First-principles data

Compound & Case & Method & Remark & Lower bound of the common logarithm of the H-terminated Si to SiO2 uptake-rate ratio at T = 250 °C & Upper bound on log10 of the ratio of the uptake rate on H-terminated Si to that on SiO2 at 250 °C \\
\hline
Si(100)-(2×1) with H-Si-Si-H dimers versus OH-terminated amorphous SiO2 (4.1 groups/nm²) & initial uptake of tricarbonyl(trimethylenemethane)ruthenium after the inhibitor (dimethylamino)trimethylsilane (100 Pa; a layer with a one-molecule gap in each cell wherever it stays), precursor partial pressure 10 Pa & transition-state theory on optB88-vdW//r2SCAN+rVV10 (no better than guessing on published processes) & r2SCAN+rVV10 missed its lab check on sticking probabilities; first steps on ideal surfaces, not a film's selectivity; one patch of a glass that a learned potential made; the limits are for a further step that takes 1 s or no time; the reference surface relaxed to a lower form; the slab has a lower form; this approach missed its lab check on selectivity; uptake on H-terminated Si is rough; uptake on SiO2 is rough & -0.2 & 1.9 \\